Calculated properties

DFT (PBE) predicts that the (11-20) surface plane of Cu1 In1 S1 Se1 in R3m (4.0 Å film) has a surface energy per unit area of 0.2 J m⁻².
MACE-MPA-0 (machine-learned potential) gives the (010) surface plane of IrTe2 (iridium ditelluride) in C2/m (8.0 Å film) a surface energy per unit area of 0.8 J m⁻².
SevenNet-l3i5 (machine-learned potential) predicts that the (11-20) surface plane of CdS (cadmium monosulfide) in P63/mmc (11.5 Å film) has a surface energy per unit area of 0.2 J m⁻².
DFT (PBE) gives the (110) surface of NaLaS2 in I41/amd (6.1 Å film) (remark: doubtful: it includes the strain energy of another functional's geometry) a surface energy per unit area of 0.9 J m⁻².
MACE-MPA-0+D3(BJ) (machine-learned potential) gives the (001) surface plane of alpha-cristobalite silicon(IV) oxide (10.6 Å film) a surface energy per unit area of 2.1 J m⁻². Experimentally, SiO2 (phase not stated) has a mean surface energy of 0.287 J/m² (surface free energy in vacuo).
PET-OMAD-S (machine-learned potential) gives the (111) surface plane of Au (gold) in Im-3m (16.2 Å film) a surface energy per unit area of 1.2 J m⁻². Experimentally, Au (Fm-3m) has a mean surface energy of 1.41 J/m² (near melting point).
RPBE predicts that the (111) surface plane of cubic cesium hexabromostannate(IV) (12.5 Å film) (remark: doubtful: it includes the strain energy of another functional's geometry) has a surface energy per unit area of 0.0 J m⁻².
revPBE predicts that the (11-20) surface plane of Ga1 In2 Se1 Te2 in P3m1 (4.2 Å film) (remark: doubtful: it includes the strain energy of another functional's geometry) has a surface energy per unit area of 0.0 J m⁻².
EAM (force field) predicts that the (11-20) surface plane of Co1 W1 in P-6m2 (4.0 Å film) has a surface energy per unit area of 2.5 J m⁻².
DFT (PBE) gives the (010) surface plane of HfZrO4 (hafnium zirconate) in P21/m (5.4 Å film) (remark: doubtful: it includes the strain energy of another functional's geometry) a surface energy per unit area of 1.6 J m⁻².
PET-OMAD-S (machine-learned potential) gives the (010) surface of TaVO5 in P21/m (3.7 Å film) a surface energy per unit area of 0.5 J m⁻².
BLYP gives the (100) surface plane of titanium(IV) oxide(B) in C2/m (5.8 Å film) (remark: doubtful: it includes the strain energy of another functional's geometry) a surface energy per unit area of 0.3 J m⁻². In experiments on TiO2 (rutile, P42/mnm), the mean surface energy is 2.2 J/m² (calorimetry).
MACE-MPA-0 (machine-learned potential) gives the (001) surface plane of rutile ruthenia (4.6 Å film) a surface energy per unit area of 1.7 J m⁻².
DFT (PBEsol) gives the (11-20) surface of Ga2AlAsSb2 in P3m1 (8.5 Å film) a surface energy per unit area of 0.6 J m⁻².
PET-OMAD-S (machine-learned potential) gives the (110) surface plane of Si4 Ti1 V1 in F222 (4.0 Å film) a surface energy per unit area of 1.9 J m⁻².
PET-OMAD-S (machine-learned potential) predicts that the (111) surface plane of Rb2PtI6 (rubidium hexaiodoplatinate(IV)) in Fm-3m (19.3 Å film) has a surface energy per unit area of 0.1 J m⁻².
DFT (PBEsol) predicts that the (100) surface plane of matlockite (PbFCl) (6.1 Å film) has a surface energy per unit area of 0.4 J m⁻².
DFT (PBE) predicts that the (111) surface plane of Cu1 Ta3 in Pm-3m (7.0 Å film) (remark: doubtful: it includes the strain energy of another functional's geometry) has a surface energy per unit area of 2.3 J m⁻².
DFT (PBEsol) predicts that the (11-20) surface plane of Sm-type elemental lithium (4.6 Å film) has a surface energy per unit area of 0.5 J m⁻².
DFT (r2SCAN) predicts that the (001) surface plane of Al1 Ga1 S3 in C2/m (20.3 Å film) has a surface energy per unit area of 0.7 J m⁻².
PET-OMat-S (machine-learned potential) predicts that the (100) surface plane of Ge2 Hf1 Ru2 Sr1 in Pmn21 (8.8 Å film) has a surface energy per unit area of 1.1 J m⁻².
DFT (PBEsol) gives the (001) surface of B20 NiSi in P213 (6.7 Å film) a surface energy per unit area of 1.1 J m⁻².
WC gives the (0001) surface of Fe3Sn in P63/mmc (8.5 Å film) (remark: doubtful: it includes the strain energy of another functional's geometry) a surface energy per unit area of 1.8 J m⁻².
DFT (PBE) gives the (010) surface of NbMn in Cmmm (6.8 Å film) a surface energy per unit area of 1.9 J m⁻².